- AuF8Sn (space group C2/m, monoclinic): GGA-PBE net spin moment 0.00 μ_B/atom
- Al2Ca4Fe2O11 (space group I4/m, tetragonal): r²SCAN net spin moment 0.00 μ_B/atom
- Fe3Te (space group P4/nmm, tetragonal): r2SCAN+rVV10 (remark: the magnetic order is undecided) net spin moment 0.00 μ_B/atom
- Ga2Mn (space group I4/mmm, tetragonal): r2SCAN+rVV10 (remark: the magnetic order is undecided) net spin moment 0.34 μ_B/atom
- Na3Lu3Te2O12 (space group P1): HSE net spin moment 0.00 μ_B/atom
- Cu2FrS4V (space group Ama2, orthorhombic): r2SCAN+rVV10 net spin moment 0.00 μ_B/atom
- Cs2PtI6 (space group Fm-3m): rev-vdW-DF2 net spin moment 0.00 μ_B/atom
- BrFe2Th (space group P-3m1, trigonal): r2SCAN+rVV10 (remark: the magnetic order is undecided) net spin moment 1.03 μ_B/atom